DFT results

Formula	Symmetry	System	Method	Remark	ΔEf [eV per atom]
ordered NiSe0.5S0.5	R3m, rhombohedral	superlattice, 1/1 stacking	PET-OMat-S (machine-learned potential)	-	-0.3
platinum diselenide (PtSe2)	-	free-standing 2D crystal	PET-OMAD-S+D3(BJ) (machine-learned potential)	-	-0.1
KLaSb	Imm2, orthorhombic	-	GGA-PBEsol	-	-0.5
K4Cl2IBr	P2/m, monoclinic	superlattice, 1/1 stacking	GGA-PBE	-	-1.8
CoNiAg2Cu4	P4/mmm	1 + 1 superlattice	SevenNet-0 (machine-learned potential)	not the ground state	0.2
PdIr	P-6m2, hexagonal	superlattice, 1/1 stacking	RPBE	-	0.2
InGaNAs	Pm, monoclinic	superlattice, 1/1 stacking	GGA-PBEsol	-	0.0
HfTaZr2Nb2N6	P3m1	1 + 1 superlattice	r²SCAN	-	-1.5
Lu2Au2SnGe	P3m1	2 + 2 superlattice	PET-OMAD-S (machine-learned potential)	-	-0.8
HfZrSeSTe2	Pm, monoclinic	superlattice, 1/1 stacking	LDA	-	-1.3
VTaO4	I-4m2, tetragonal	-	GGA-PBEsol	-	-2.6
InGaSbBi	R3m, rhombohedral	superlattice, 1/1 stacking	GGA-PBEsol	-	0.0
CsGeI2Br	Pmmm, orthorhombic	-	GGA-PBE	doubtful: it includes the strain energy of another functional's geometry	-1.0
LiMgBi	P4/nmm, tetragonal	-	LDA	doubtful: it includes the strain energy of another functional's geometry	-0.4
TaWN2	P3m1	-	LDA	-	-0.7
FeCo2Ni	P3m1	-	SevenNet-0 (machine-learned potential)	-	0.1